formula, symmetry, method, maximum TSM electromechanical coupling k² [%], largest effective transverse piezoelectric coefficient of a clamped film [C/m2], energy-harvesting figure of merit FOM_max [GPa]
La₂SeSF₂, "P4mm, no. 99", DFT-r2SCAN, 1.9, 0.46, 1.4
Ag₂CdSiSeS₃, "Cm, no. 8", DFT-r2SCAN, 5.9, 0.39, 1.8
ordered Hg₀.₂₅Cd₀.₇₅Te, "P-43m, no. 215", r2SCAN+rVV10 and r2SCAN, 0.4, 0.10, 0.1
MgHgSe2, Cm, r2SCAN+rVV10 and r2SCAN, 4.0, 0.39, 1.3
As2O5, P212121, DFT-r2SCAN, 0.1, 0.12, 0.15
KH4C2PO6, P21, DFT-r2SCAN, 4.8, 0.18, 0.71
SnP2S6, R3, r2SCAN+rVV10 and r2SCAN, 0.4, 0.15, 0.19
Cu₄MnSi₂S₇, "C2, no. 5", r2SCAN and PBEsol+U, 0.5, 0.18, 0.36
TiFeRuSi, F-43m, DFT-r2SCAN, 0.0, 0.02, 0
LaHfSbO₆, "P312, no. 149", DFT-r2SCAN, 0.3, 0.28, 0.51
Zn₂Co₃O₈, "P6₃mc, no. 186", r2SCAN+U and HSE06, 0.1, 0.21, 0.55
CrSO₄·3H₂O, "Cc, no. 9", r2SCAN+U and HSE06, 3.9, 0.24, 1.1
ordered Mg₀.₂₅Zn₀.₇₅WO₄, "P2, no. 3", DFT-r2SCAN, 0.6, 0.22, 0.33
LuTa₇O₁₉, "P-6c2, no. 188", DFT-r2SCAN, 0.1, 0.11, 0.05
FeAs₄, "C222₁, no. 20", DFT-r2SCAN, 0.3, 0.36, 0.45
CuFeSe₂, "P-42m, no. 111", r2SCAN and PBEsol+U, 0.6, 0.24, 0.4
Ba₂ZnSe₂F₂, "P-4m2, no. 115", DFT-r2SCAN, 0.0, 0.04, 0.01
BaFe₂(PO₄)₂, "P1, no. 1", r2SCAN+U and HSE06, 2.9, 0.43, 2.1
Mg3CdSe4, P-43m, r2SCAN+rVV10 and r2SCAN, 3.5, 0.25, 1.0
rhombohedral BN, -, r2SCAN+rVV10 and r2SCAN, 1.2, 0.44, 3.6
BaAs, P-62m, r2SCAN+rVV10 and r2SCAN, 0.4, 0.11, 0.14
Ga₄B₆O₁₅, "R3, no. 146", DFT-r2SCAN, 1.2, 0.24, 1.1
MgHg₂S₃, "Imm2, no. 44", r2SCAN+rVV10 and r2SCAN, 10.0, 0.70, 3.7
SrLaSbTe, "R3m, no. 160", r2SCAN+rVV10 and r2SCAN, 0.2, 0.11, 0.08
YBiTe₃, "R3m, no. 160", r2SCAN+rVV10 and r2SCAN, 3.9, 0.50, 0.72
KLaSiS₄, "P2₁, no. 4", r2SCAN+rVV10 and r2SCAN, 6.6, 0.41, 2.0
hexagonal Ga₂S₃, "P6₁, no. 169", DFT-r2SCAN, 0.4, 0.15, 0.2
BaLaNiNbO₆, "P1, no. 1", r2SCAN+U and HSE06, 2.9, 0.82, 2.1
MgCd2S3, Imm2, DFT-r2SCAN, 4.6, 0.34, 1.6
ordered In₀.₂₅Al₀.₇₅As, "P-43m, no. 215", DFT-r2SCAN, 0.1, 0.06, 0
BaSrPdF₆, "Aea2, no. 41", DFT-r2SCAN, 0.6, 0.11, 0.19
Sr3Cr2TiO9, C2, r2SCAN+U and PBEsol+U, 0.1, 0.50, 0.51